{"compound": "TiGeSi(100) slab", "space_group": "#43", "system": "4.9 Å thick", "method": "r2SCAN meta-GGA", "work function [eV]": 4.73}
{"compound": "InGaAlAs3(11-20) slab", "space_group": "#156", "system": "4.2 Å thick", "method": "PBEsol+D3", "calculated band gap [eV]": 1.68}